DFT results

* MgZn6S7 (R3m), substitutional Cl on the S site (Cl_S) (site 7 of 7), site fraction 1/21: r²SCAN+D4 substitutional energy 2.0 eV
* Pd6InSb (P-6m2), substitutional Ga on the In site (Ga_In), site fraction 1/6: r²SCAN substitutional energy 0.2 eV
* HfZrSn2S8 (C2/m), substitutional Se on the S site (Se_S) (next to 1 Hf, 1 Sn and 1 Zr), site fraction 1/16: GGA-PBEsol substitutional energy 0.3 eV
* YCo2Ge2 (Cmme), substitutional Pd on the Co site (Pd_Co) (5-fold site), site fraction 1/12: r²SCAN+rVV10 substitutional energy -0.8 eV
* Ga7P3As4 (Imm2), substitutional Be on the Ga site (Be_Ga) (site 4 of 7), site fraction 1/14: r²SCAN substitutional energy 1.0 eV
* Ca3Rh8In (R3m), substitutional Pd on the Rh site (Pd_Rh) (site 2 of 4), site fraction 1/32: optB88-vdW (remark: doubtful: it includes the strain energy of another functional's geometry) substitutional energy -0.4 eV
* Cr6GaAs (Pm-3), Si substituting for Ga, 1 in 4: r²SCAN substitutional energy -1.1 eV
* VCrB2 (Amm2), substitutional Mo on the vanadium site (Mo_V), site fraction 1/7: PET-OMat-S (machine-learned potential) substitutional energy 0.9 eV
* L12 VCo3, substitutional Bi on the vanadium site (Bi_V), site fraction 1/8: GGA-PBEsol substitutional energy 2.9 eV
* CaSn2Br6 (C2/m), substitutional Ga on the Sn site (Ga_Sn), site fraction 1/6: PET-OMat-S (machine-learned potential) (remark: doubtful: it includes the strain energy of another functional's geometry) substitutional energy 0.9 eV
* Co2AgS4 (I41/amd), Se substituting for S, 1 in 16: PET-OMAD-S (machine-learned potential) substitutional energy 0.3 eV
* Nb2W2S5Se3 (Pm), substitutional P on the Se site (P_Se) (site 1 of 3), site fraction 1/6: r²SCAN+D3(BJ)-ATM substitutional energy 1.7 eV